{"formula": "monoclinic Ge3 O8 Si1", "sg": "No. 5", "xc": "PET-OMat-S (machine-learned potential)", "energy of mixing from SiO2 and GeO2 in the P41212 structure [meV/atom]": 7.710}
{"formula": "monoclinic Ge1 O8 Si3", "sg": "No. 5", "xc": "PBE+D3", "remark": "doubtful: it includes the strain energy of another functional's geometry", "energy of mixing from SiO2 and GeO2 in the P41212 structure [meV/atom]": 3.989}